First-principles data

Compound  Space group  Theory  Result
NbAg₃O₄  Pmn2₁  r2SCAN meta-GGA  mean Bader charge on silver atoms 0.64 e; mean Bader charge on niobium atoms 2.67 e; mean Bader charge on oxygen atoms -1.14 e
AuO  P2₁/c  r2SCAN meta-GGA  mh* (2° from c*) 0.55 m₀; hole effective mass along [010] 0.79 m₀; mh* (2° from a) 2.4 m₀
CsH₃As₄O₁₂  P1  r2SCAN meta-GGA  splitting of the top two valence bands 0.07 eV
Au₂MgY₂  P4/mbm  r2SCAN meta-GGA  electric field gradient Vzz at Y 3.85 ×10²¹ V/m²; electric field gradient asymmetry η at the yttrium nucleus 0.29; electric field gradient Vzz at Mg 1.36 ×10²¹ V/m²; electric field gradient asymmetry η at the magnesium nucleus 0.00; magnitude of e²qQ/h at the Mg site 6.56 MHz; highest zero-field quadrupole resonance frequency of the Mg nuclei 1.97 MHz